DFT results

According to rev-vdW-DF2//r2SCAN+rVV10, the reaction GeCl4(g) → GeCl3* + Cl* (dissociative adsorption; GeCl3 goes to the Ge rest atom and Cl to the Ge adatom) at an adatom and the nearest rest atom (bare Ge and bare Ge) on adatom-reconstructed clean Ge(111)-2×2 (1.66 nm² supercell) (remark: r2SCAN+rVV10 missed its lab check on barriers; the saddle may be that of another motion) has an activation barrier (from the adsorbed state) of 0.00 eV, a transition-state energy (relative to the separated reactants) of -0.50 eV, a reverse barrier of 1.26 eV and an overall barrier (largest rise from any state to a later one) of 0.00 eV.
At the RPBE//r2SCAN+rVV10 level, the reaction O-H* + SiMe3(NMe2) → O-SiMe3* + HNMe2 (first ligand exchange) on Si(111), with one OH on each top Si atom (1.15 nm² supercell) (remark: r2SCAN+rVV10 missed its lab check on barriers) shows an activation barrier (largest rise from a minimum to a saddle) of 1.08 eV, a transition-state energy (relative to the separated reactants) of 1.26 eV and a reverse barrier (largest rise from a minimum to a saddle) of 1.47 eV.
According to r2SCAN+rVV10, the etch step (*O)SiF3 + HF(g) + iPrOH(g) → *OH + CH3(CH(CH3)(OH))(g) + SiF4(g) (HF breaking the last Si-O back bond, with iPrOH as the proton's relay; once the site has reacted with 1 HF) on α-quartz SiO2(0001) with 9.7 geminal OH groups per nm² (1.44 nm² supercell) (remark: this method missed its lab check on barriers) has an activation barrier (from the adsorbed state) of 1.07 eV, a transition-state energy (relative to the separated reactants) of -0.43 eV, a reverse barrier (from the adsorbed products) of 0.49 eV and an overall barrier (largest rise from any state to a later one, desorption included) of 1.28 eV.
At the HSE06-D3(BJ)//r2SCAN+rVV10 level, the etch step (*N)2SiF2 + CH3F(g) → (*N)SiF3 + *N(CH3) (CH3F breaking the Si-N back bond; once the site has reacted with 1 HF; the site also has a dative bond to *NH2) on (0001) surface of β-Si3N4 terminated by F (6.0 nm⁻²) and NH (6.0 nm⁻²) (cell area 1.50 nm²) (remark: r2SCAN+rVV10 missed its lab check on barriers) shows an activation barrier (from the adsorbed state) of 2.72 eV, a transition-state energy (relative to the separated reactants) of 2.48 eV, a reverse barrier of 2.12 eV and an overall barrier (largest rise from any state to a later one) of 2.72 eV.